Simulation summary

Q: What does SevenNet-l3i5 (machine-learned potential) give for a neutral Co antisite on the Ni site in orthorhombic CoNi2Si6 (Immm) (36-site supercell, all Δμ = 0 relative to the elemental phases)?
A: The E_f is -0.53 eV.

Task: estimate the DFT-r2SCAN result for a neutral Ta antisite on the Hf site in tetragonal C5Hf4Ta (I4/m) (30-site supercell, all Δμ = 0 relative to the elemental phases).
Answer: E_f 0.84 eV

Q: What does DFT-PBE give for a neutral vacant Ge site (site 2 of 2) in hexagonal ordered Si0.5Ge0.5 (P63mc) (Ge-rich environment, 32 atoms per supercell) (remark: doubtful: it includes the strain energy of another functional's geometry)?
A: The E_f is 2.06 eV.

Q: What does DFT-PBE give for the (11-20) face of rhombohedral Li2NbO6Ta (R-3) (10.4 Å thick film) (remark: doubtful: the cells may differ in a second way, such as a distortion that only some of them made, so their differences needn't come from the stated change)?
A: The calculated minimum vertical band gap is 3.252 eV.

Task: estimate the PET-OMat-S (machine-learned potential) result for rhombohedral Cu5Ni2 (R-3m).
Answer: atomic volume 11.4 A^3/atom

Task: estimate the revPBE result for the (11-20) face of trigonal ordered GaP0.5As0.5 (P3m1) (7.8 Å thick film).
Answer: IP 5.20 eV

Q: What does DFT (LDA) give for cubic elemental iron (Fm-3m) (remark: doubtful)?
A: The density of states within about 0.2 eV of the Fermi energy is 1.630 states/eV per atom and the mean magnitude of the group velocity on the Fermi surface is 3.774 10⁵ m/s.

Q: What does DFT-PBE give for Br substituting for Cl in trigonal lithium chloride (P3m1) (substituted fraction x = 1/18)?
A: The a is 3.938 Å, the c lattice constant is 6.302 Å, the mean distance between the dopant and its 4 nearest neighbours is 2.519 Å and the ΔV_atom/V_atom is 1.163 %.

Task: estimate the DFT-PBEsol result for the (11-20) face of rhombohedral As2GaIn4Sb3 (R3m) (6.7 Å thick film).
Answer: IP 4.73 eV

Task: estimate the DFT-PBEsol result for Mn substituting for Fe in calcite-type FeBO3 (R-3c) (1 in 8).
Answer: net μ_spin per cell 1.004 μ_B and largest single-site spin moment (m_max) 3.821 μ_B

Task: estimate the DFT-PBEsol result for the (100) surface of LaSbTe (P4/nmm) (6.6 Å film) (remark: doubtful: it includes the strain energy of another functional's geometry).
Answer: surface energy per unit area 1.04 J m⁻²

Q: What does DFT-r2SCAN give for the (11-20) surface of HgCdSTe (R3m) (4.4 Å film)?
A: The surface energy per unit area is 0.18 J m⁻².

Q: What does PET-MAD-S 1.6+D3(BJ) (machine-learned potential) give for trigonal Ga3InSSe3 (P3m1)?
A: The formation energy from the elements is -0.69 eV per atom.

Q: What does DFT-r2SCAN give for a neutral Ge vacancy (3-fold site) in SnSi5C4Ge2 (P3m1) (48-atom cell, from the pure elements) (remark: doubtful)?
A: The E_f is -1.44 eV.

Task: estimate the DFT-PBEsol result for the (11-20) surface of Pb5SSe2Te2 (R3m) (6.6 Å film).
Answer: CBM depth below vacuum 4.07 eV

Task: estimate the PBE+D3(BJ) result for Cr substituting for vanadium in trigonal S3SeVW (P3m1) (substituted fraction x = 1/4).
Answer: a 3.165 Å, c lattice constant 12.09 Å, mean distance between the dopant and its 6 nearest neighbours 2.370 Å and ΔV_atom/V_atom -0.856 %

Task: estimate the MACE-MPA-0 (machine-learned potential) result for MgCdGa4O8 (R3m).
Answer: atomic volume 11.3 A^3/atom

Task: estimate the DFT-PBEsol result for the (11-20) face of WC-type tantalum mononitride (7.3 Å thick film).
Answer: surface energy per unit area 3.46 J m⁻²

Q: What does PBE+D3(BJ) give for an atomically thin sheet of orthorhombic MoSe3TeW (Pmn21) (1 monolayer)?
A: The formation energy from the elements is -0.39 eV per atom.

Q: What does r2SCAN+D3(BJ) give for rhombohedral AlInO3 (R32)?
A: The atomic volume is 10.5 A^3/atom.

Q: What does PBE+D3(BJ) give for an atomically thin sheet of rhombohedral cadmium(II) chloride (R-3m) (1 monolayer) (remark: doubtful)?
A: The harmonic mean of the directional hole effective masses is 1.111 m_0.

Q: What does WC give for the (111) face of L12 Fe3Ga (Pm-3m) (8.3 Å thick film)?
A: The magnetization M is 1.72 μB per atom.

Q: What does PET-MAD-S 1.6 (machine-learned potential) give for the (110) surface of chalcopyrite AgInSe2 (I-42d) (12.9 Å film)?
A: The surface energy per unit area is 0.33 J m⁻².

Q: What does DFT-r2SCAN give for Mn substituting for Sc in ScZrGa2Ge2 (C2) (1 in 6)?
A: The density of states within about 0.4 eV of the Fermi energy is 0.415 states/eV per atom, the spin polarisation in the vicinity of the Fermi level is 1.42 %, the net μ_spin per cell is 3.28 μ_B and the largest single-site spin moment (m_max) is 3.753 μ_B.